Simulation summary

When MgHgSn2P4 in I-4 is calculated with r²SCAN+rVV10 and r²SCAN, the frequency of the strongest IR mode is 288 cm-1, the intensity of the strongest infrared line is 792 km/mol, the sum of infrared (IR) band intensities is 3039 km/mol and the highest polar LO phonon frequency is 380 cm-1.

When Ca2In2S5 in P-3m1 is calculated with r²SCAN+rVV10 and r²SCAN, the frequency of the strongest IR mode is 239 cm-1, the intensity of the strongest infrared line is 1908 km/mol, the sum of infrared (IR) band intensities is 3228 km/mol and the highest polar LO phonon frequency is 421 cm-1.

We ran r²SCAN+rVV10 and r²SCAN on MgSb in Pbca and found that its frequency of the strongest IR mode is 212 cm-1, its intensity of the strongest infrared line is 187 km/mol, its sum of infrared (IR) band intensities is 666 km/mol and its highest polar LO phonon frequency is 286 cm-1.

When strontium pyrotantalate in Cmc2_1 is calculated with r²SCAN, the frequency of the strongest IR mode is 184 cm-1, the intensity of the strongest infrared line is 2664 km/mol, the sum of infrared (IR) band intensities is 14471 km/mol and the highest polar LO phonon frequency is 879 cm-1.

We ran r²SCAN on AgGeF5 in C2/c and found that its frequency of the strongest IR mode is 206 cm-1, its intensity of the strongest infrared line is 367 km/mol, its sum of infrared (IR) band intensities is 1539 km/mol and its highest polar LO phonon frequency is 696 cm-1.

We ran r²SCAN+rVV10 and r²SCAN on BiSbTe3 in P2_1/m and found that its frequency of the strongest IR mode is 68 cm-1, its intensity of the strongest infrared line is 1071 km/mol, its sum of infrared (IR) band intensities is 2480 km/mol and its highest polar LO phonon frequency is 171 cm-1.

We ran r²SCAN and HSE06 on ZnRuTaO6 in P4_2nm and found that its frequency of the strongest IR mode is 530 cm-1, its intensity of the strongest infrared line is 5352 km/mol, its sum of infrared (IR) band intensities is 16803 km/mol and its highest polar LO phonon frequency is 848 cm-1.

When YSiTe3 in P-31m is calculated with r²SCAN+rVV10 and r²SCAN, the frequency of the strongest IR mode is 141 cm-1, the intensity of the strongest infrared line is 522 km/mol, the sum of infrared (IR) band intensities is 1087 km/mol and the highest polar LO phonon frequency is 361 cm-1.

We ran r²SCAN+rVV10 and r²SCAN on Hg3H2As2O8 in C2/c and found that its frequency of the strongest IR mode is 2514 cm-1, its intensity of the strongest infrared line is 8899 km/mol, its sum of infrared (IR) band intensities is 17332 km/mol and its highest polar LO phonon frequency is 2605 cm-1.

We ran r²SCAN+rVV10 and r²SCAN on Ge3AsP2 in C2/m and found that its frequency of the strongest IR mode is 352 cm-1, its intensity of the strongest infrared line is 219 km/mol, its sum of infrared (IR) band intensities is 660 km/mol and its highest polar LO phonon frequency is 380 cm-1.

When ZnInAlSe4 in I-4 is calculated with r²SCAN+rVV10 and r²SCAN, the frequency of the strongest IR mode is 343 cm-1, the intensity of the strongest infrared line is 648 km/mol, the sum of infrared (IR) band intensities is 1640 km/mol and the highest polar LO phonon frequency is 385 cm-1.

When NdSeF in P4/nmm is calculated with r²SCAN, the frequency of the strongest IR mode is 199 cm-1, the intensity of the strongest infrared line is 332 km/mol, the sum of infrared (IR) band intensities is 1068 km/mol and the highest polar LO phonon frequency is 393 cm-1.

When Zn2OS in I-42d is calculated with r²SCAN, the frequency of the strongest IR mode is 289 cm-1, the intensity of the strongest infrared line is 680 km/mol, the sum of infrared (IR) band intensities is 1818 km/mol and the highest polar LO phonon frequency is 508 cm-1.

When Tb3Au3Sb4 in I-43d is calculated with r²SCAN, the frequency of the strongest IR mode is 110 cm-1, the intensity of the strongest infrared line is 414 km/mol, the sum of infrared (IR) band intensities is 1019 km/mol and the highest polar LO phonon frequency is 165 cm-1.

When La4Bi2S9 in Pnma is calculated with r²SCAN+rVV10 and r²SCAN, the frequency of the strongest IR mode is 177 cm-1, the intensity of the strongest infrared line is 1270 km/mol, the sum of infrared (IR) band intensities is 10023 km/mol and the highest polar LO phonon frequency is 327 cm-1.

We ran r²SCAN+rVV10 and r²SCAN on indium diiodide in Pnna and found that its frequency of the strongest IR mode is 174 cm-1, its intensity of the strongest infrared line is 47.9 km/mol, its sum of infrared (IR) band intensities is 261 km/mol and its highest polar LO phonon frequency is 198 cm-1.

When Ca2AlVO5 in Cm is calculated with r²SCAN+U and HSE06, the frequency of the strongest IR mode is 584 cm-1, the intensity of the strongest infrared line is 937 km/mol, the sum of infrared (IR) band intensities is 7569 km/mol and the highest polar LO phonon frequency is 901 cm-1.

When RbPb2Br5 in I4/mcm is calculated with r²SCAN+rVV10 and r²SCAN, the frequency of the strongest IR mode is 36 cm-1, the intensity of the strongest infrared line is 342 km/mol, the sum of infrared (IR) band intensities is 953 km/mol and the highest polar LO phonon frequency is 153 cm-1.

We ran r²SCAN on CaIr2P2 in P3_221 and found that its frequency of the strongest IR mode is 348 cm-1, its intensity of the strongest infrared line is 1319 km/mol, its sum of infrared (IR) band intensities is 4762 km/mol and its highest polar LO phonon frequency is 529 cm-1.

When Mg2GaPN4 in Pmn21 is calculated with r²SCAN, the frequency of the strongest IR mode is 783 cm-1, the intensity of the strongest infrared line is 1414 km/mol, the sum of infrared (IR) band intensities is 7828 km/mol and the highest polar LO phonon frequency is 1021 cm-1.

We ran r²SCAN on Al2SiS in I-42d and found that its frequency of the strongest IR mode is 409 cm-1, its intensity of the strongest infrared line is 431 km/mol, its sum of infrared (IR) band intensities is 2021 km/mol and its highest polar LO phonon frequency is 501 cm-1.

We ran r²SCAN+U and HSE06 on Ni7(TeO3)6Cl2 in R-3 and found that its frequency of the strongest IR mode is 668 cm-1, its intensity of the strongest infrared line is 3530 km/mol, its sum of infrared (IR) band intensities is 16520 km/mol and its highest polar LO phonon frequency is 806 cm-1.

We ran r²SCAN+rVV10 and r²SCAN on C12H10CdN2O4 in I4_122 and found that its frequency of the strongest IR mode is 1604 cm-1, its intensity of the strongest infrared line is 1575 km/mol, its sum of infrared (IR) band intensities is 6637 km/mol and its highest polar LO phonon frequency is 3178 cm-1.

When ZrGe2O6 in C2/c is calculated with r²SCAN, the frequency of the strongest IR mode is 674 cm-1, the intensity of the strongest infrared line is 1476 km/mol, the sum of infrared (IR) band intensities is 7785 km/mol and the highest polar LO phonon frequency is 990 cm-1.

We ran r²SCAN+rVV10 and r²SCAN on LaAgSeS in R-3m and found that its frequency of the strongest IR mode is 246 cm-1, its intensity of the strongest infrared line is 723 km/mol, its sum of infrared (IR) band intensities is 1436 km/mol and its highest polar LO phonon frequency is 298 cm-1.

When AgTaWO6 in R3 is calculated with r²SCAN, the frequency of the strongest IR mode is 574 cm-1, the intensity of the strongest infrared line is 5721 km/mol, the sum of infrared (IR) band intensities is 19491 km/mol and the highest polar LO phonon frequency is 998 cm-1.

When GeTe2F12 in Pnnm is calculated with r²SCAN, the frequency of the strongest IR mode is 550 cm-1, the intensity of the strongest infrared line is 978 km/mol, the sum of infrared (IR) band intensities is 4318 km/mol and the highest polar LO phonon frequency is 700 cm-1.

We ran r²SCAN on Cu3VTe2Se2 in Cmm2 and found that its frequency of the strongest IR mode is 340 cm-1, its intensity of the strongest infrared line is 47.6 km/mol, its sum of infrared (IR) band intensities is 192 km/mol and its highest polar LO phonon frequency is 342 cm-1.

When AgIrF5 in C2/c is calculated with r²SCAN and HSE06, the frequency of the strongest IR mode is 553 cm-1, the intensity of the strongest infrared line is 492 km/mol, the sum of infrared (IR) band intensities is 1573 km/mol and the highest polar LO phonon frequency is 633 cm-1.

When MnAl2Te4 in I-42m is calculated with r²SCAN+rVV10 and PBEsol+U, the frequency of the strongest IR mode is 272 cm-1, the intensity of the strongest infrared line is 1120 km/mol, the sum of infrared (IR) band intensities is 1794 km/mol and the highest polar LO phonon frequency is 370 cm-1.

We ran r²SCAN+rVV10 and r²SCAN on YZnInSe3 in Cmcm and found that its frequency of the strongest IR mode is 149 cm-1, its intensity of the strongest infrared line is 526 km/mol, its sum of infrared (IR) band intensities is 1588 km/mol and its highest polar LO phonon frequency is 244 cm-1.

We ran r²SCAN+U on ScInMo2O8 in P-3m1 and found that its frequency of the strongest IR mode is 784 cm-1, its intensity of the strongest infrared line is 7552 km/mol, its sum of infrared (IR) band intensities is 12605 km/mol and its highest polar LO phonon frequency is 969 cm-1.